Simulation summary

4H-SiC slab with SiO2-covered polar surfaces, added C atom (bonded to 1 C at 1.26 Å and 2 Si at 1.89 to 1.92 Å; 6.8 Å into the 4H-SiC from the interface at the Si face (0001) of 4H-SiC) at interstitial C (charge +2; 6.8 Å into the 4H-SiC from the interface at the Si face (0001) of 4H-SiC) in a stack | HSE (remark: one small model of the interface) | IAO partial charge on C in the ground state -0.27 e